According to rev-vdW-DF2 on r2SCAN+rVV10 geometries, one Br atom on free-standing monolayer h-BN with an O-substituted single B vacancy (its 3 rim atoms replaced by O) (at its landing spot on the sheet) has a total magnetic moment μ_tot (spin contribution) of 1 Bohr magnetons.
According to transition-state theory with Eckart tunneling on ωB97M-V//ωB97X-D3(BJ), the gas-phase abstraction Ru(butadiene)(ethylbenzene) + Br -> Ru(cyclo[C(CHCH3)CHCHCHCHCH])(CH2CHCHCH2) + HBr (PhEt: ethylbenzene) (remark: not checked against measurements; the pair may be trapped as a complex) has a log10 per-collision reaction probability (HPL, 100 °C) of -2.8, a log10 per-collision reaction probability (HPL, 200 °C) of -2.8, a log10 per-collision reaction probability (HPL, 300 °C) of -2.8 and a log10 per-collision reaction probability (HPL, 400 °C) of -2.7.
At the HSE06 (relaxed in HSE06) level, one excess H₂O, molecular or hydrolysed into two hydroxyls, in a-GaZnO (Ga:Zn = 1:2) (at a site beside a void where it rests at charge 0 as two hydroxyls, with O bonded to Zn at 1.98 Å, Zn at 2.00 Å, Zn at 2.11 Å, and O bonded to Zn at 1.89 Å, Zn at 1.94 Å, Zn at 2.22 Å, Fermi level at the conduction band minimum, against water vapour) (remark: a learned potential made the glass; not checked against measurements, and a related check on crystals missed; without dispersion; one site in one model) shows an E^f (q = 0) of -1.30 eV.
According to DD-r2SCAN, a sulfur–carbon defect pair (S_C–C_i) in 4H-silicon carbide (at the h site of C, total magnetic moment 1 μ_B for q = +1 and 0 μ_B for q = 0, metastable configuration for q = +1) (remark: it has rearranged away from the named sites; such values missed their lab check) has a relaxation energy in charge state +1, from the equilibrium geometry of charge state 0 of 0.71 eV and a relaxation energy in charge state 0, from the equilibrium geometry of charge state +1 of 0.96 eV.
According to r²SCAN, oxygen interstitial near the heterointerface of an amorphous HfO2 film on amorphous InGa3Zn2O8 (6.3 Å into the amorphous InGa3Zn2O8 from interface 1, bonded to 1 Ga + 1 O at charge +1, bonded to 1 Ga + 1 In + 2 Zn at charge -2) (remark: one site in one model; includes a wider rearrangement of the stack; the defect moves or rebonds away from this site; not converged with the cell's size; its depth differs with its charge; the same calculation in HSE06 missed its lab check) has a defect effective U parameter centered on charge state 0 of 1.14 eV and a defect effective U parameter centered on charge state -1 of -0.92 eV.
According to binary-encounter-Bethe (BEB) theory on G0W0 levels//ωB97X-D3(BJ), gaseous Ta(NH2)2 (name: diamidotantalum) (remark: not checked against measurements) has a total ionization cross section at an incident electron energy of 50 eV of 12.8 Å², a total ionization cross section at an incident electron energy of 70 eV of 12.9 Å², a total ionization cross section at an incident electron energy of 100 eV of 12.1 Å², a total ionization cross section at an incident electron energy of 200 eV of 9.34 Å², a total ionization cross section at an incident electron energy of 500 eV of 5.38 Å² and a total ionization cross section at an incident electron energy of 1000 eV of 3.24 Å².
According to r2SCAN+rVV10, a 4-atom palladium cluster on the bare (110) surface of rutile TiO2 (lowest-lying isomer found, unreacted with the support) (remark: this method missed its lab check; this method wrongly makes the bulk metal magnetic; depends on the slab's thickness) has a formation energy per metal atom (reference: bulk metal) of 1.58 eV.
According to DD-PBE0 on r2SCAN+rVV10 geometries, perovskite CaTiO3:K,Nb with 1 K_Ca and 1 Nb_Ti per 8 formula units (stress-free P1 structure, one SQS configuration) (remark: not checked against measurements) has a calculated energy band gap of 3.79 eV.
According to r2SCAN with semicore states, a Ga atom (bonded to 4 O at 1.84 to 1.91 Å) in a-Ga2O3 (quenched sample no. 7, free of defects) (remark: such values missed their lab check; a learned potential made the glass) has a ⁷¹Ga QCC (C_Q) of 19.6 MHz.
According to LAK on r2SCAN geometries, an In atom (bonded to 5 O; 2.19 Å from the defect) at an O vacancy (charge +2; the missing O was bonded to 2 In and 2 Zn; nearest metals Zn at 2.1 Å, In at 2.2 Å, In at 2.3 Å, Zn at 2.5 Å and Ga at 2.7 Å) in amorphous InGaZnO4 quenched at 3 K/ps (remark: such values missed their lab check, which had only other elements; a learned potential made the glass; includes a lasting rearrangement of the glass; the sign means little, as η is near 1) has a ¹¹⁵In quadrupolar coupling constant C_Q of -198 MHz.
According to DD-r2SCAN, P on Si's site next to interstitial H in α-quartz SiO2 (P3221) (net spin 1 μB at charge +1 and 0 μB at charge 0, in a metastable form at charge +1) (remark: one charge is never the lowest (negative U); such values missed their lab check) has a relaxation energy in charge state +1, from the equilibrium geometry of charge state 0 of 3.19 eV and a relaxation energy in charge state 0, from the equilibrium geometry of charge state +1 of 3.93 eV.
According to HSE06 on r2SCAN+rVV10 geometries, rock salt-type Al0.75Sc0.25N:Mg,Si (4.17% Mg, 4.17% Si, relative to all cations) (fully relaxed, single Al32Sc12Si2Mg2N48 SQS) (remark: this method missed its lab check) has a calculated energy band gap (counting any defect levels) of 2.98 eV.